DFT results

* TaCo4Ge4 (P21, #4): DFT-r2SCAN cell volume per atom 13.7 Å^3/atom
* PtTi3O8 (Pmmm, #47): DFT-HSE06 cell volume per atom 10.4 Å^3/atom
* BaZnSnSe4 (I222): DFT-r2SCAN calculated smallest direct gap 2.37 eV
* Y2Mn3Ga (R-3m, #166): DFT-r2SCAN compression modulus 64 GPa
* BaWF8 (P-1, #2): DFT-r2SCAN cell volume per atom 15.1 Å^3/atom
* Mn5FeCo4 (P4/mmm, #123): DFT-r2SCAN (remark: the magnetic order is undecided) net spin moment 1.82 μB per atom
* elpasolite Cs2KEuF6, (111) facet: r²SCAN+rVV10 specific surface energy 0.40 J m-2
* TcAu2Tl5 (P321, #150): DFT-r2SCAN calculated density 12.02 g/cm^3, energy relative to the most stable decomposition products 64 meV per atom, cohesive energy (E_coh) 2.92 eV atom⁻¹, density of states at the Fermi energy 0.49 per eV per atom
* Ag4RuO5 (P-1, #2): DFT-r2SCAN largest atomic magnetic moment 1.27 μ_B, magnetic polarization J 0.00 T, lowest energy among non-FM spin configurations, referenced to FM -77 meV per magnetic atom
* Co2Te3 (P-31c, #163), double counting: fixed, bands: pbesol, kelvin: 600: PBEsol+DMFT at 600 K with a fixed double counting minimum of the magnetic-ion character at the VBM and at the CBM (DMFT, 0 if gapless or if the gap is set by a wide band) 0.00 %
* NbCo2 (I4/mmm, #139): r²SCAN+rVV10 largest atomic magnetic moment 1.69 μ_B, magnetic polarization J 0.00 T, absolute spin polarisation at the Fermi level 0.00 %, lowest energy among non-FM spin configurations, referenced to FM -7.9 meV per magnetic atom
* ScGeNbO6 (P312): the learned potential PET-MAD, at its own relaxed structure and not DFT's volume after relaxation with a machine learning potential 10.66 Å^3/atom, formation energy ΔEf with structures relaxed and evaluated by a machine-learned interatomic potential -2.714 eV atom⁻¹, MLIP energy above competing phases (MLIP-relaxed structures) 138 meV per atom